When MgPH2Br (Pmm2, orthorhombic) is calculated with G₀W₀@r²SCAN, the calculated minimum direct gap minus fundamental gap from G0W0, excluding exciton binding is 0.00 eV.